CsLaCdTe₃ in Cmcm by DD-r2SCANH with spin-orbit coupling => calculated energy gap 2.67 eV
Cd₁₂Zn₃SnSe₁₆ in I4̄3m by HSEsol => calculated energy gap 1.07 eV